First-principles data

crystal & system & theory & remark & initial-state In 1s binding-energy shift (relative to its element's mean in the defect-free film) [eV] & initial-state In 1s binding-energy shift (relative to the same atom without the defect) [eV] \\
\hline
amorphous oxide with a metal composition of In:Ga:Zn = 2:1:2 & In atom (bonded to 5 O; 3.92 Å from the defect) at an O vacancy holding one H (charge +1; as H on metal; the missing O was bonded to 2 In and 1 Zn; nearest metals In at 2.1 Å, Zn at 2.5 Å, Zn at 2.6 Å, In at 2.7 Å and Zn at 3.2 Å) & r2SCAN & not checked against measurements; a learned potential made the glass; without the cell's charged background, about 0.2 eV higher per unit of positive charge; with the core hole its sign may differ & 0.04 & -0.12 \\
non-crystalline In-Ga oxide of metal composition In:Ga = 2:1 & In atom (bonded to 5 O and 1 H; to 5 O without the defect; 2.09 Å from the defect) at interstitial H (charge -1; as H on metal; nearest metals Ga at 1.6 Å, In at 2.1 Å, Ga at 3.0 Å, Ga at 3.1 Å and Ga at 3.4 Å) & r2SCAN & not checked against measurements; a learned potential made the glass; usually not the lowest form at this charge; without the cell's charged background, about 0.2 eV higher per unit of positive charge; with the core hole its sign may differ & -0.20 & 0.03 \\
non-crystalline In-Zn oxide of metal composition In:Zn = 2:1 & In atom (bonded to 5 O; 3.73 Å from the defect) at an O vacancy (charge +2; the missing O was bonded to 3 In and 1 Zn; nearest metals Zn at 2.0 Å, In at 2.4 Å, In at 2.5 Å, In at 2.6 Å and In at 3.3 Å) & r2SCAN & not checked against measurements; a learned potential made the glass; without the cell's charged background, about 0.2 eV higher per unit of positive charge; with the core hole its sign may differ & -0.25 & 0.12 \\
non-crystalline In-Ga oxide of metal composition In:Ga = 3:1 & In atom (bonded to 5 O; 2.85 Å from the defect) at interstitial H (charge -1; as a hydroxyl; nearest metals In at 2.5 Å, Ga at 2.7 Å, In at 2.8 Å, In at 2.8 Å and In at 3.1 Å) & r2SCAN & not checked against measurements; a learned potential made the glass; metals trap two of the electrons, and in HSE06 such forms are almost never as stable as charge +1; without the cell's charged background, about 0.2 eV higher per unit of positive charge; with the core hole its sign may differ & -0.12 & 0.07 \\
non-crystalline In-Zn oxide of metal composition In:Zn = 1:2 & In atom (bonded to 7 O; to 6 O without the defect; 3.10 Å from the defect) at an O vacancy holding two H (charge +2; as one H on metal and a hydroxyl; the missing O was bonded to 1 In and 3 Zn; nearest metals Zn at 1.9 Å, Zn at 2.0 Å, In at 2.2 Å, Zn at 2.2 Å and Zn at 2.8 Å) & r2SCAN & not checked against measurements; a learned potential made the glass; without the cell's charged background, about 0.2 eV higher per unit of positive charge; with the core hole its sign may differ & -0.06 & 0.20 \\
amorphous oxide with a metal composition of In:Ga:Zn = 10:1:1 & In atom (bonded to 5 O; 3.00 Å from the defect) at an O vacancy holding one H (charge -1; as H on metal; the missing O was bonded to 3 In; nearest metals In at 1.8 Å, In at 2.2 Å, In at 2.2 Å, In at 2.9 Å and In at 3.6 Å) & r2SCAN & not checked against measurements; a learned potential made the glass; it may ionize in a larger cell; metals trap two of the electrons, and in HSE06 such forms are almost never as stable as charge +1; without the cell's charged background, about 0.2 eV higher per unit of positive charge; with the core hole its sign may differ & -0.13 & -0.16 \\
amorphous In-Zn oxide (In:Zn = 5:1) & In atom (bonded to 5 O; 3.69 Å from the defect) at interstitial H (charge -1; as H on metal; nearest metals In at 1.8 Å, In at 1.9 Å, In at 3.0 Å, In at 3.5 Å and Zn at 3.6 Å) & r2SCAN & not checked against measurements; a learned potential made the glass; usually not the lowest form at this charge; without the cell's charged background, about 0.2 eV higher per unit of positive charge; with the core hole its sign may differ & -0.33 & -0.21 \\
amorphous oxide with a metal composition of In:Ga:Zn = 2:3:1 & In atom (bonded to 5 O; 4.00 Å from the defect) at an O vacancy (charge 0; the missing O was bonded to 2 In, 1 Ga and 1 Zn; nearest metals In at 1.9 Å, Ga at 2.2 Å, Zn at 2.4 Å, In at 2.8 Å and Ga at 3.5 Å) & r2SCAN & not checked against measurements; a learned potential made the glass; with the core hole its sign may differ & -0.20 & -0.01 \\
amorphous oxide with a metal composition of In:Ga:Zn = 3:2:1 & In atom (bonded to 5 O; 3.59 Å from the defect) at an O vacancy (charge 0; the missing O was bonded to 1 In, 1 Ga and 2 Zn; nearest metals In at 1.7 Å, Zn at 1.9 Å, Zn at 2.2 Å, Ga at 2.6 Å and In at 3.6 Å) & r2SCAN & not checked against measurements; a learned potential made the glass; includes a lasting rearrangement of the glass; with the core hole its sign may differ & -0.04 & 0.07 \\
amorphous In2O3 & In atom (bonded to 5 O; to 6 O without the defect; 2.82 Å from the defect) at an O vacancy (charge 0; the missing O was bonded to 4 In; nearest metals In at 1.9 Å, In at 2.1 Å, In at 2.3 Å, In at 2.8 Å and In at 3.9 Å) & r2SCAN & not checked against measurements; a learned potential made the glass; the structure isn't a minimum in HSE06; it may ionize in a larger cell; with the core hole its sign may differ & -0.06 & -0.03 \\
amorphous oxide with a metal composition of In:Ga:Zn = 2:1:1 & In atom (bonded to 5 O; 3.07 Å from the defect) at interstitial H (charge +1; as a hydroxyl; nearest metals Ga at 2.4 Å, Ga at 2.6 Å, Ga at 2.8 Å, In at 3.1 Å and Zn at 3.1 Å) & r2SCAN & not checked against measurements; a learned potential made the glass; without the cell's charged background, about 0.2 eV higher per unit of positive charge; with the core hole its sign may differ & -0.23 & 0.06 \\
amorphous oxide with a metal composition of In:Ga:Zn = 3:1:1 & In atom (with a share of the trapped electrons; neighbours O at 2.16, 2.17, 2.28 and 2.33 Å; nearest metal In at 2.86 Å; 1.6 Å from the defect) at an O vacancy with one H 2.8 Å away (charge -1; as H on metal; the missing O was bonded to 3 In; the metals nearest to the vacant site are In at 1.6 Å, In at 1.8 Å, In at 2.3 Å, In at 3.2 Å and Ga at 3.6 Å) & r2SCAN & not checked against measurements; a learned potential made the glass; it may ionize in a larger cell; metals trap two of the electrons, and in HSE06 such forms are almost never as stable as charge +1; without the cell's charged background, about 0.2 eV higher per unit of positive charge; with the core hole its sign may differ & 0.36 & 0.77 \\
amorphous oxide with a metal composition of In:Ga:Zn = 2:1:3 & In atom (bonded to 5 O; to 6 O without the defect; 3.34 Å from the defect) at an O vacancy (charge +2; the missing O was bonded to 3 In and 1 Ga; nearest metals In at 2.2 Å, In at 2.3 Å, In at 2.5 Å, Ga at 2.6 Å and Ga at 3.1 Å) & r2SCAN & not checked against measurements; a learned potential made the glass; without the cell's charged background, about 0.2 eV higher per unit of positive charge; with the core hole its sign may differ & -0.17 & 0.00 \\
amorphous In-Ga-Zn oxide (In:Ga:Zn = 1:4:1) & In atom (bonded to 5 O; 3.37 Å from the defect) at interstitial H (charge -1; as H on metal; nearest metals In at 1.9 Å, Ga at 1.9 Å, Zn at 2.6 Å, Ga at 2.8 Å and Zn at 3.1 Å) & r2SCAN & not checked against measurements; a learned potential made the glass; usually not the lowest form at this charge; includes a lasting rearrangement of the glass; without the cell's charged background, about 0.2 eV higher per unit of positive charge; with the core hole its sign may differ & -0.25 & 0.08 \\